First-principles data

At the r2SCAN level, substitutional P on the C site at the C-core 90° Shockley partial in cubic CSi (F-43m) (Burgers vector 1/6⟨112⟩, line along ⟨110⟩, glide plane (111), core structure: glide set, with the double-period reconstruction, one defect per 12.3 Å of line) shows a P nearest-neighbour distance at the dislocation core (q = +1) of 1.82 Å, a Löwdin charge on P at the dislocation core in charge state +1 of 0.28 e, a distance of the lowest-energy site from the dislocation core centre, charge state +1 of 0.6 Å and a ΔV/V (Voronoi) of its most favorable site in the clean core (q = +1) of -4.4 %.